Simulation summary

formula & space group & functional & remark & formation energy [eV/atom] \\
\hline
monoclinic LuTaSe$_{4}$ & #13 & LDA & doubtful: it includes the strain energy of another functional's geometry & -1.02 \\
tetragonal HgRh$_{2}$NiC & #123 & GGA-PBEsol & - & 0.03 \\
Zn2PbO4 & Fd-3m & LDA & doubtful: it includes the strain energy of another functional's geometry & -1.43 \\
tetragonal Y$_{4}$Rh$_{4}$Pb$_{3}$Si & #107 & GGA-PBEsol & - & -0.67 \\